{"formula": "BiTiNbO6", "sg": "P1", "xc": "r2SCAN", "longitudinal e_max [C m⁻²]": 1.66, "piezoelectric coefficient d33 maximized over crystal orientation [pC/N]": 11.2, "highest piezoelectric d constant for shear deformation [pC/N]": 12.1, "absolute value of the hydrostatic piezoelectric charge coefficient [pC/N]": 7.2, "longitudinal g_max [mV m/N]": 32.9, "max. coupling kt² [%]": 4.5}
{"formula": "Y4GeTe4", "sg": "C2/m, monoclinic", "xc": "r²SCAN+rVV10", "mean phonon frequency [cm^-1]": 123, "equivalent Debye temperature for the first phonon frequency moment [K]": 235, "largest frequency gap in the phonon band structure [cm^-1]": 0, "ZPVE [meV atom⁻¹]": 22.8, "heat capacity per unit mass at constant volume and 298 K [kJ/(kg K)]": 0.232}
{"formula": "RhInBa3O6", "sg": "R-3c, rhombohedral", "case": "n-type conduction", "xc": "HSE06 + spin-orbit coupling", "600 K Seebeck coefficient when doped to 1e+18 carriers per cubic centimeter [uV/K]": -486, "600 K Seebeck coefficient when doped to 1e+19 carriers per cubic centimeter [uV/K]": -292, "600 K Seebeck coefficient when doped to 1e+20 carriers per cubic centimeter [uV/K]": -125}
{"formula": "UPt3Cs2Se6", "sg": "Fmmm, orthorhombic", "xc": "r²SCAN+rVV10 and PBEsol+U", "wavenumber of the most intense infrared band [cm^-1]": 173, "IR intensity of the most intense mode [km/mol]": 169, "sum of infrared (IR) band intensities [km/mol]": 787, "frequency of the highest polar LO mode [cm^-1]": 240}
{"formula": "CuHfSiAs", "sg": "P4/nmm, tetragonal", "xc": "PBEsol + spin-orbit coupling", "plasma frequency [eV]": 3.4, "Fermi-surface rms of the electron group velocity [×10⁶ m/s]": 0.64, "N(EF) for both spins [per eV per atom]": 0.16, "electron–phonon coupling constant λ": 0.19, "transport electron-phonon coupling constant": 0.19, "energy below which phonons contribute 50% of the transport coupling constant λtr [meV]": 26}
{"formula": "ZnCdSeS", "sg": "P3m1, trigonal", "case": "at 300 kelvin", "xc": "r2SCAN", "median mean free path of heat carriers [nm]": 130, "median group velocity of heat-carrying phonons [km/s]": 1.8, "median lifetime of heat-carrying phonons [ps]": 69}
{"formula": "PdBaTeO6", "sg": "P312, trigonal", "xc": "r2SCAN", "heat capacity per unit mass at constant volume and 298 K [kJ/(kg K)]": 0.357}
{"formula": "Ca2NiSbO6", "sg": "P-1", "xc": "r²SCAN+U", "remark": "without LO-TO splitting", "ω_max(Γ) [cm^-1]": 699}
{"formula": "C5A3 (Al6Ca5O14)", "case": "n-type conduction", "xc": "r²SCAN + spin-orbit coupling", "600 K Seebeck coefficient when doped to 1e+18 carriers per cubic centimeter [uV/K]": -481, "600 K Seebeck coefficient when doped to 1e+19 carriers per cubic centimeter [uV/K]": -286, "600 K Seebeck coefficient when doped to 1e+20 carriers per cubic centimeter [uV/K]": -116}
{"formula": "BaCaTe4", "sg": "P4/nbm", "xc": "r²SCAN + spin-orbit coupling", "remark": "The undoped crystal's own electrons and holes change the coefficient by 10 μV/K or more up to 10¹⁹ per cm³ at 600 K and up to 10¹⁹ at 900 K, and the second set's often at heavier doping and lower temperature too. Those values, of which some even have their sign reversed, hang on the gap, and on giving electrons and holes the same relaxation time. r2SCAN usually makes a gap too narrow. HSE06 gives these bands a gap of 0.80 eV", "intrinsic carrier conc. (T = 300 K) [cm^-3]": 3.8e+15, "intrinsic carrier conc. (T = 600 K) [cm^-3]": 1.1e+18, "intrinsic carrier conc. (T = 900 K) [cm^-3]": 9.6e+18}
{"formula": "WCoSmNaO6", "sg": "P2_1, monoclinic", "xc": "r²SCAN+U", "root-mean-square displacement of sodium atoms along a at 298 K [Å]": 0.112, "RMS atomic displacement (Na, b axis, 298 K) [Å]": 0.120, "rms displacement of Na along c at 298 K [Å]": 0.122, "root-mean-square displacement of samarium atoms along a at 298 K [Å]": 0.069, "RMS atomic displacement (Sm, b axis, 298 K) [Å]": 0.068, "rms displacement of Sm along c at 298 K [Å]": 0.069}
{"formula": "RbFeS2O8", "sg": "P-3, trigonal", "xc": "r²SCAN+U", "minimum S–O interatomic distance [Å]": 1.45, "minimum Fe–O interatomic distance [Å]": 2.00, "minimum Rb–O interatomic distance [Å]": 2.99}